crystal & space group & case & functional & surface energy γ̄ (mean of top and bottom surfaces) [J/m2] & filled surface-state level above E_v [eV] & directionally averaged mean tensile surface stress f [N/m] \\
\hline
Rb2Mo3O9(SeO3) & P63 & (0001) surface, ending in Se over RbO3 and, on the other side, ending in Rb over 3 O & r2SCAN meta-GGA & 0.26 & 0.19 & 0.1 \\